{"compound": "monoclinic HfO2", "system": "H_i defect, charge +1, atom: Hf with 7 O at 2.07 to 2.18 Å and 1 H at 2.35 Å, 2.3 Å from the defect", "method": "r2SCAN ΔSCF", "remark": "such values missed their lab check, which had only other elements; the frozen core may make Hf's shifts 10 to 20% too large", "binding-energy shift of the Hf 4f photoemission peak from its position in the defect-free material [eV]": 0.37, "initial-state term of ΔE_B(Hf 4f) (defective minus perfect crystal) [eV]": 0.36, "final-state relaxation contribution to the Hf 4f BE shift from the perfect-lattice value [eV]": 0.01}
{"compound": "O-site vacancy in amorphous quaternary In–Ga–Zn–O, In:Ga:Zn = 3:2:1", "system": "sample mean", "method": "DD-PBE0", "remark": "a learned potential made the glass; not checked against measurements", "percolation threshold energy for long-range hopping above the most stable site, charge state +2 [eV]": 1.41}
{"compound": "4H-SiC", "space_group": "P63mc, no. 186", "system": "N_i defect, 4H polytype, neutral, 1 unpaired electron, 1e20 defects/cm³", "method": "r2SCAN + T-matrix and Boltzmann transport", "remark": "this method missed its lab check; leaves out scattering by the defect's spin or reorientation", "lattice thermal conductivity perpendicular to the c axis at 300 K [W/mK]": 248, "c-axis lattice thermal conductivity κ_L at 300 K [W/mK]": 209}
{"compound": "indium zinc oxide (amorphous, 1 In per 2 Zn)", "system": "Zn atom (bonded to 4 O; 3.60 Å from the defect) at an O vacancy holding two H (charge 0; as two H on metals; the missing O was bonded to 4 In; nearest metals In at 2.3 Å, In at 2.6 Å, In at 2.6 Å, In at 2.8 Å and Zn at 3.0 Å)", "method": "r²SCAN", "remark": "such values missed their lab check; a learned potential made the glass", "⁶⁷Zn quadrupole coupling C_Q (eQV_zz/h) [MHz]": 33.4, "EFG asymmetry parameter η": 0.57}
{"compound": "W(110) + (2×1)-O(3-fold hollow) at θ = 1/2", "system": "full inhibitor layer of (dimethylamino)trimethylsilane (bound by SiMe3(NMe2) → SiC3H9* + C2H6N*), A = 1.70 nm², θ = 1.2 molecules nm⁻²", "method": "r2SCAN+rVV10", "remark": "sensitive to the site", "mean interatomic distance of the Si-O bonds to the surface [Å]": 1.71, "average Bader partial charge of the largest surface-bound fragment of a molecule [e]": 0.84, "shift in the slab cell's dipole moment on inhibitor coverage, relative to the uninhibited surface (positive end towards vacuum counted as positive) [e Å]": 1.38}
{"compound": "a-InGaZnO4", "system": "O atom (bonded to 1 In, 1 Ga and 2 Zn; to 2 In and 2 Zn without the defect; 3.63 Å from the defect) at an O vacancy (charge 0; the missing O was bonded to 2 In, 1 Ga and 1 Zn; nearest metals In at 2.1 Å, Zn at 2.2 Å, In at 2.3 Å, Ga at 2.4 Å and Zn at 3.3 Å)", "method": "HSE06 on r2SCAN geometries", "remark": "such values missed their lab check; a learned potential made the glass", "C_Q (e²qQ/h) of ¹⁷O [MHz]": -1.72}
{"compound": "aqueous conversion of [Ni(OH)(H2O)5]²⁺ (octahedral, quartet) to [Ni(OH)(H2O)5]²⁺ (octahedral, doublet)", "method": "r2SCAN-D4/SMD//B3LYP-D4 with no outer waters", "remark": "not checked against measurements; a ligand is largely a radical, so the oxidation state is only formal", "change in standard Gibbs free energy at 25 °C [kJ/mol]": -8.1}
{"compound": "5-layer stack of WSe2 in AbA BcB CaC BcB CaC stacking", "system": "registry given bottom first, anions in caps", "method": "LDA", "remark": "not checked against measurements", "E_VBM − E_vac (top side) [eV]": -5.102, "CBM vs. vacuum (top surface) [eV]": -4.127}
{"compound": "dissociative electron ionisation of an isolated BCl2(OH2) molecule into BCl(OH2)⁺, atomic chlorine and 2 outgoing electrons", "method": "B2GP-PLYP-D3(BJ)//ωB97X-D3(BJ)", "remark": "not checked against measurements", "thermochemical threshold at 0 K [eV]": 10.90}
{"compound": "monoclinic ZrO2", "space_group": "P21/c", "system": "interstitial F next to interstitial H, charge 0, C1 symmetry, local vibrational mode: the highest of 2, mainly a stretch of O-H", "method": "HSE06 at r2SCAN's lattice", "remark": "the structure may be metastable in r2SCAN", "ω_harm [cm^-1]": 3670}
{"compound": "[Cu(C6H4O2)(H2O)2] in aqueous solution", "system": "distorted tetrahedral, doublet, ligand bound by 2 phenolic O; ligand, in any protonation state: catecholate", "method": "ωB97M-V/SMD//B3LYP-D4 with no outer waters", "remark": "a ligand is largely a radical, so the oxidation state is only formal", "IAO partial charge of Cu [e]": 0.77, "intrinsic atomic orbital charge on the catecholate ligand [e]": -0.88, "mean net charge per inner-sphere water molecule in the intrinsic atomic orbital basis [e]": 0.06, "most positive H atomic charge (IAO) [e]": 0.430, "spin population at the Cu center": 0.03}
{"compound": "wurtzite AlN co-doped with Ca (16.7% of cation sites) and Si (16.7% of cation sites)", "system": "(0001) film, in-plane biaxial strain -2%, a single quasi-random Al32Ca8Si8N48 configuration", "method": "r2SCAN+rVV10", "Bader charge of Al (average) [e]": 2.49, "Bader charge of Ca (average) [e]": 1.42, "Bader charge of Si (average) [e]": 3.14, "Bader charge of N (average) [e]": -2.42}
{"compound": "a 6-atom Co cluster on monolayer 1T-HfS2", "system": "unreacted with the surface", "method": "rev-vdW-DF2", "remark": "the same calculation in r2SCAN+rVV10 missed its lab check; a larger cell may hold a lower, longer shape; rests on an intact structure that is metastable against reacting with the surface; the flat form isn't level", "energy of the heaped or upright form less the flat-lying form [eV]": 0.09}
{"compound": "P2 surface species on an MoSi2(112) slab (tetragonal, Si-terminated)", "method": "r2SCAN+rVV10//rev-vdW-DF2", "remark": "the same calculation in rev-vdW-DF2 missed its lab check; the surface itself rearranges", "ΔE_f [PH3(g)/H2(g) reference] [eV]": -2.06}
{"compound": "gaseous AuCl2", "system": "name: gold dichloride", "method": "ωB97X-D3(BJ)", "Hirshfeld charge on Au [e]": 0.35, "Hirshfeld charge on each Cl atom [e]": -0.17, "net Hirshfeld spin population at the Au site": 0.41, "spin population (Hirshfeld) of each chlorine atom": 0.30}
{"compound": "polar orthorhombic (space group No. 29) ZrO2 co-substituted with Y (6.25% of cation sites) and Ti (3.12% of cation sites) plus compensating O-site vacancies (1.56% of O sites)", "system": "zero stress, single Zr29Y2TiO63 SQS, single domain, axis 1 ∥ long axis, axis 3 ∥ P (fluorite reference)", "method": "LDA", "remark": "not checked against measurements; uncertain, as one strain is very soft; functionals disagree widely", "d33 [pm/V]": -3.1}